Computed values

Q: What does r²SCAN give for a perfect crystal of fcc Cu (pulled normal to (001) at 0 K with the lateral lattice held and no shear, in its smallest cell, which allows no slip) (remark: not checked against measurements)?
A: The ideal tensile strength σ_max (peak normal stress) is 26.9 GPa.

Task: estimate the GGA-PBEsol result for an ordered alloy with Ga on 1 of 8 In sites in InP [F-43m] (neutral In7GaP8 cell of symmetry F-43m, in tension along [111], other stresses relaxed) (remark: not checked against measurements; earlier instabilities weren't tested).
Answer: ideal strength in tension (first peak of the true stress vs. strain curve) 12.0 GPa, engineering strain corresponding to the ideal tensile strength 15 % and Δσ_ideal/σ_ideal(pure host) -4.0 %

Task: estimate the GGA-PBEsol result for cubic vanadium mononitride [Fm-3m] (stretched along [111], otherwise unconstrained) (remark: the same calculation in r2SCAN missed its lab check; in r2SCAN the structure is unstable, or nearly so, even before it's strained; another distortion may set in much earlier; earlier instabilities weren't tested).
Answer: ideal strength in tension (first peak of the true stress vs. strain curve) 114.7 GPa

Task: estimate the RPBE result for the bcc-W Σ3 (112)/[1-10] STGB (20-site bicrystal supercell, smallest width 2.7 Å, 13 Å between boundaries, stretched along the boundary normal at 0 K with lateral dimensions fixed, 450 eV energy cutoff) (remark: not checked against measurements; usually a few % past an instability).
Answer: ideal tensile strength σ_max (peak normal stress) 43.8 GPa

Task: estimate the GGA-PBEsol result for a perfect crystal of hcp Ru (pulled normal to (30-31) at 0 K with the lateral lattice held and no shear, in its smallest cell, which allows no slip) (remark: not checked against measurements).
Answer: ideal tensile strength σ_max (peak normal stress) 51.8 GPa

Q: What does RPBE give for the Σ3 (112)/[1-10] symmetric tilt boundary in face-centred cubic Ir (32-site bicrystal supercell, smallest width 2.7 Å, 13 Å between boundaries, stretched along the boundary normal at 0 K with lateral dimensions fixed, 450 eV energy cutoff) (remark: not checked against measurements; usually a few % past an instability)?
A: The ideal tensile strength σ_max (peak normal stress) is 32.4 GPa.

Task: estimate the GGA-PBEsol result for interstitial B at the Σ5 (310)[001] symmetric tilt grain boundary in CsCl-type NiAl (112-site bicrystal (narrowest width 5.7 Å, GBs 13 Å apart) with one B per 0.52 nm² of GB, stretched normal to the GB plane at 0 K with the lateral cell vectors frozen) (remark: not checked against measurements; usually a few % past an instability).
Answer: ideal tensile strength σ_max (peak normal stress) 21.9 GPa

Q: What does HSE06 on r²SCAN geometries give for cubic beryllium telluride [F-43m] (stretched along [100], otherwise unconstrained) (remark: the same calculation in r2SCAN missed its lab check; in r2SCAN an instability sets in before the peak)?
A: The theoretical tensile strength (estimated at the strain of the r2SCAN stress peak) is 26.8 GPa.